At the HSE06 level, a neutral missing oxygen atom in O7 Sc2 Ti2 [C2/m, no. 12] (O-rich) shows a formation enthalpy of 5.85 eV.